First-principles data

According to r²SCAN+D3(BJ)-ATM, ZrNbMo2Si2 in Pmn21, no. 31 has a calculated bandgap energy of 0.0 eV.

At the DFT (r2SCAN) level, Mg2YGe2 in I4/mmm, no. 139 shows an a of 4.217 Å, a lattice constant c of 11.73 Å, a mass density of 4.500 g/cm³, an average nearest-neighbor distance of 2.721 Å and an average nearest-neighbor distance around Ge (CN = 5) of 2.659 Å.

At the DFT (r2SCAN) level, Ta2MoFe in P4/mmm, no. 123 shows a V/N of 16 Å³/atom.

According to vdW-DF-cx, TiPd2 in I4/mmm, no. 139 (remark: doubtful: it includes the strain energy of another functional's geometry) has an E_form of -0.7 eV per atom.

At the PET-OMat-S (machine-learned potential) level, Hf2CoIrNi2Si6 in R3m (1 + 1 superlattice) shows an elastic stiffness constant C44 of 26.13 GPa, an isotropic Poisson ratio (VRH) of 0.372, a vL (polycrystal) of 5.111 km s⁻¹, a polycrystalline transverse sound velocity of 2.305 km s⁻¹ and a Debye temperature from elastic constants of 312.2 K.

At the DFT (r2SCAN) level, HfZrCuAgSn4 in Pm, no. 6 (2 + 2 superlattice) shows a V/N of 21 Å³/atom.

At the DFT (r2SCAN) level, TiNbPd4Al2 in P-3m1, no. 164 (2 + 2 superlattice) shows a V/N of 16 Å³/atom.

At the TASK level, Lu2NbVCo8 in P-4m2, no. 115 (1 + 1 superlattice) shows a magnetic moment per atom of 1.0 μB/atom.